Simulation summary

Within GGA-PBE, Sc3Al2GaN6 (space group C2/m) is found to have a calculated bandgap of 1.04 eV.

Within r2SCAN+D4, the (100) surface of Ga5NP3As (space group Imm2) (3.8 Å film) is found to have a calculated bandgap of 0.92 eV.

Within GGA-PBEsol, a (110) film of Cs (about 8 Å thick, with Rb for the outermost Cs) is found to have a calculated bandgap of 0.00 eV.

Within WC, a (0001)-oriented film of Ti (about 9 Å thick, with Ta for the outermost Ti) is found to have a calculated bandgap of 0.00 eV.